## Hf-Zr-Ba-O glass (cation ratio Hf:Zr:Ba = 54:35:11)
r2SCAN+rVV10 results
remark: a learned potential made the glass
material density: 7.449 g/cm³
elastic modulus (E): 125 GPa
average cation coordination number: 6.59
mean nearest-neighbour bond distance: 2.222 angstrom
E_form: -3.67 eV/atom

## amorphous Sb9P6Te80S5
r2SCAN+rVV10 results
remark: a learned potential made the glass
material density: 5.542 g/cm³
elastic modulus (E): 19.7 GPa
mean coordination: 2.44
mean nearest-neighbour bond distance: 2.795 angstrom
E_form: 0.0901 eV/atom

## Zr-Ta-Ti-O glass (cation ratio Zr:Ta:Ti = 54:27:19)
r2SCAN+rVV10 results
remark: a learned potential made the glass
material density: 5.952 g/cm³
elastic modulus (E): 114 GPa
average cation coordination number: 6.10
mean nearest-neighbour bond distance: 2.060 angstrom
E_form: -3.40 eV/atom

## germanium-selenium glass (42 at.% Ge and 58 at.% Se)
r2SCAN+rVV10 results
remark: a learned potential made the glass
material density: 4.529 g/cm³
elastic modulus (E): 22.3 GPa
mean coordination: 2.82
mean nearest-neighbour bond distance: 2.430 angstrom
E_form: -0.168 eV/atom